According to DFT (r2SCAN), La3Bi2S [P-3m1] has a mass density of 7.30 g/cc, an E_hull (compound itself excluded from the hull) of 57 meV per atom, an E_coh of 4.85 eV atom⁻¹ and an electronic DOS g(EF) of 0.38 per eV per atom.
According to DFT (r2SCAN), Y3Sc2Ga3O12 garnet has a mass density of 5.18 g/cc, an E_hull (compound itself excluded from the hull) of -23 meV per atom and an E_coh of 6.41 eV atom⁻¹. In experiments on it, the density is 5.2 g/cm³ (garnet, single crystal, undoped).
According to DFT (r2SCAN), Na15Sn4 [I-43d] has a mass density of 2.44 g/cc, an E_hull (compound itself excluded from the hull) of -27 meV per atom, an E_coh of 1.75 eV atom⁻¹ and an electronic DOS g(EF) of 0.57 per eV per atom.
According to r2SCAN+rVV10, Rb2Hg3Br8 [Cm] has a mass density of 5.14 g/cc, an E_hull (compound itself excluded from the hull) of 30 meV per atom and an E_coh of 2.20 eV atom⁻¹.
At the DFT (r2SCAN) level, Cu2ZnGeTe2S2 [P1] shows a mass density of 5.39 g/cc, an E_hull (compound itself excluded from the hull) of 55 meV per atom and an E_coh of 3.31 eV atom⁻¹.
According to r2SCAN+rVV10, MgCl4 [R-3m] has a mass density of 2.16 g/cc, an E_hull (compound itself excluded from the hull) of 43 meV per atom and an E_coh of 2.79 eV atom⁻¹.
According to DFT (r2SCAN), Ir7In [Fm-3m] has a mass density of 20.56 g/cc, an E_hull (compound itself excluded from the hull) of 62 meV per atom, an E_coh of 6.52 eV atom⁻¹ and an electronic DOS g(EF) of 0.65 per eV per atom.
At the r2SCAN+U level, Sr4Mg4ZnCo3(PO4)8 [P1] shows a mass density of 3.93 g/cc and an E_hull (compound itself excluded from the hull) of 11 meV per atom.
At the DFT (r2SCAN) level, Mn2Fe3Ga3 [Pmmm] shows a mass density of 7.71 g/cc, an E_hull (compound itself excluded from the hull) of 47 meV per atom, an E_coh of 3.76 eV atom⁻¹ and an electronic DOS g(EF) of 0.47 per eV per atom.
At the DFT (r2SCAN) level, Th8Pd30Zn2N [P4/mmm] (no spin) shows a mass density of 12.04 g/cc, an E_coh of 5.08 eV atom⁻¹ and an electronic DOS g(EF) of 0.24 per eV per atom.
At the DFT (r2SCAN) level, BaAu3In3 [Pmmn] shows a mass density of 10.49 g/cc, an E_hull (compound itself excluded from the hull) of -24 meV per atom, an E_coh of 3.37 eV atom⁻¹ and an electronic DOS g(EF) of 0.38 per eV per atom.
According to DFT (r2SCAN), Sr2CaO3 [P-3m1] (spin polarisation off) has a mass density of 4.55 g/cc and an E_coh of 5.40 eV atom⁻¹.
At the hybrid DFT (HSE06) level, Ba17MnCr12S36 [P1] shows a mass density of 4.42 g/cc and an E_hull (compound itself excluded from the hull) of 58 meV per atom.
According to r2SCAN+rVV10, FeSb3O7 [P21] has a mass density of 6.23 g/cc, an E_hull (compound itself excluded from the hull) of 108 meV per atom and an E_coh of 4.50 eV atom⁻¹.
According to DFT (PBEsol), La3NiIr2 [Pnma] has a mass density of 10.38 g/cc, an E_hull (compound itself excluded from the hull) of 31 meV per atom and an electronic DOS g(EF) of 0.62 per eV per atom.
At the DFT (r2SCAN) level, ScNbO4 [Cmc21] shows a mass density of 4.41 g/cc, an E_hull (compound itself excluded from the hull) of 141 meV per atom and an E_coh of 6.86 eV atom⁻¹.